DFT-PBE predicts that Hf4S7O (P1) (remark: doubtful: it includes the strain energy of another functional's geometry) has a ΔEf of -1.64 eV atom⁻¹. DFT-PBE predicts that the (100) surface plane of GaAlN2 (Pmn2_1) (4.8 Å thick film) has a surface energy γ of 2.01 J m-2.